PBE+D3 run on Bi1 Sb1 Te3, freestanding sheet, biaxial in-plane strain ε = +6% finished: energy relative to the unstrained structure = 54.73 meV atom⁻¹, average in-plane stress σ2D (+ tensile, − compressive) = 3.915 N/m
PET-MAD-S 1.6 (machine-learned potential) run on Al1 As2 In5 P4 (space group Cm), biaxially strained by +1% in the (001) plane finished: energy relative to the unstrained structure = 2.150 meV atom⁻¹, mean in-plane stress σ∥ (positive = tensile) = 1.309 GPa
PET-OMat-S (machine-learned potential) run on lead tin sulfide (PbSnS₂) (space group R3̄m), biaxially strained by +0.5% in the (112̄0) plane finished: energy relative to the unstrained structure = 0.406 meV atom⁻¹, mean in-plane stress σ∥ (positive = tensile) = 0.482 GPa
PET-MAD-S 1.6 (machine-learned potential) run on C3 Hf4 N4 Zr3 (space group I4mm), -1% strain applied along the [100] axis finished: energy relative to the unstrained structure = 1.340 meV atom⁻¹, uniaxial stress (tension positive) = -3.450 GPa
r2SCAN run on intermetallic AgAl (space group Pm), biaxially strained by +3% in the (001) plane (remark: doubtful) finished: energy relative to the unstrained structure = 13.75 meV atom⁻¹
PBEsol run on intermetallic Pt₃In₅Al (space group P3m1), -1.5% uniaxial deformation along [0001], cell otherwise fixed (remark: doubtful) finished: energy relative to the unstrained structure = 2.586 meV atom⁻¹
CHGNet 0.3.0 (machine-learned potential) run on titanium molybdenum silicide (Ti₃MoSi₈) (space group C222), biaxially strained by +0.5% in the (001) plane finished: energy relative to the unstrained structure = 0.451 meV atom⁻¹, mean in-plane stress σ∥ (positive = tensile) = 0.971 GPa
Stillinger-Weber (force field) run on Zn3SSe2 (space group P3m1), +0.5% uniaxial strain along [1-100] finished: energy relative to the unstrained structure = 0.140 meV atom⁻¹, uniaxial stress (tension positive) = 0.402 GPa
Stillinger-Weber (force field) run on S1 Se1 Te1 Zn3 (space group Cm), -0.8% strain applied along the [010] axis finished: energy relative to the unstrained structure = 0.503 meV atom⁻¹, uniaxial stress (tension positive) = -0.887 GPa
PET-OMAD-S (machine-learned potential) run on zinc-blende InAs (space group F-43m), +2% uniaxial strain along [001], other dimensions held finished: energy relative to the unstrained structure = 2.653 meV atom⁻¹, uniaxial stress (tension positive) = 1.464 GPa
rev-vdW-DF2 run on S2 Se1 Sn3 (space group C2/m), +1% strain applied along the [001] axis finished: energy relative to the unstrained structure = 0.430 meV atom⁻¹, uniaxial stress (tension positive) = 0.589 GPa
PET-OMat-S (machine-learned potential) run on As1 Co6 P1 (space group C2), biaxially strained by -0.5% in the (010) plane finished: energy relative to the unstrained structure = 0.432 meV atom⁻¹, mean in-plane stress σ∥ (positive = tensile) = -1.228 GPa
rigid-ion Morse (force field) run on lithium zinc oxide (Li₆ZnO₄) (space group P4₂/nmc), biaxially strained by +1% in the (001) plane finished: energy relative to the unstrained structure = 0.740 meV atom⁻¹, mean in-plane stress σ∥ (positive = tensile) = 1.361 GPa
rev-vdW-DF2 run on tantalum niobium carbide (Ta₂Nb₄C₃) (space group P3̄m1), -0.75% strain applied along the [11̄00] axis finished: energy relative to the unstrained structure = 0.579 meV atom⁻¹, uniaxial stress (tension positive) = -1.934 GPa
PET-MAD-S 1.6 (machine-learned potential) run on hafnium tantalum niobium carbide (HfTa₂Nb₂C₅) (space group R3̄m), biaxially strained by -4.5% in the (0001) plane finished: energy relative to the unstrained structure = 66.68 meV atom⁻¹, mean in-plane stress σ∥ (positive = tensile) = -22.68 GPa
PET-OMat-S (machine-learned potential) run on Hf4NbN5 (space group I4/mmm), +4.5% biaxial strain in the (001) plane, other dimensions held finished: energy relative to the unstrained structure = 82.03 meV atom⁻¹, mean in-plane stress σ∥ (positive = tensile) = 22.43 GPa
PET-OMat-S (machine-learned potential) run on KLaSiS4 (space group P21/m), +2.4% biaxial strain in the (001) plane finished: energy relative to the unstrained structure = 5.150 meV atom⁻¹, mean in-plane stress σ∥ (positive = tensile) = 1.236 GPa
GFN1-xTB (tight binding) run on Ge1 Si1 (space group Cm), +3% strain applied along the [100] axis finished: energy relative to the unstrained structure = 6.061 meV atom⁻¹, uniaxial stress (tension positive) = 2.789 GPa
GFN1-xTB (tight binding) run on titanium niobium vanadium nitride (Ti₂NbVN₄) (space group R3m), biaxially strained by -3% in the (101̄0) plane (remark: doubtful: it relaxed to a cell whose proportions differ from the given one's by over 8%) finished: energy relative to the unstrained structure = 15.85 meV atom⁻¹, mean in-plane stress σ∥ (positive = tensile) = -11.93 GPa
PET-OMAD-S (machine-learned potential) run on gamma-Ge₃N₄ (space group Fd3̄m), +3% strain applied along the [001] axis finished: energy relative to the unstrained structure = 7.483 meV atom⁻¹, uniaxial stress (tension positive) = 8.050 GPa
rigid-ion Morse (force field) run on GeSi3O8 (space group C2), -0.8% biaxial strain in the (001) plane finished: energy relative to the unstrained structure = 0.246 meV atom⁻¹, mean in-plane stress σ∥ (positive = tensile) = -0.358 GPa
rigid-ion Morse (force field) run on magnesium zinc oxide (Mg₂ZnO₃) (space group P3̄m1), biaxially strained by -0.8% in the (0001) plane finished: energy relative to the unstrained structure = 1.381 meV atom⁻¹, mean in-plane stress σ∥ (positive = tensile) = -2.992 GPa
CHGNet 0.3.0 (machine-learned potential) run on intermetallic MnCoNi₂ (space group Pmmm), -4.5% strain applied along the [001] axis finished: energy relative to the unstrained structure = 13.66 meV atom⁻¹, uniaxial stress (tension positive) = -10.12 GPa
PET-OMat-S (machine-learned potential) run on manganese nickel phosphide (MnNiP) (space group P6̄2m), biaxially strained by +2.4% in the (101̄0) plane finished: energy relative to the unstrained structure = 9.015 meV atom⁻¹, mean in-plane stress σ∥ (positive = tensile) = 5.023 GPa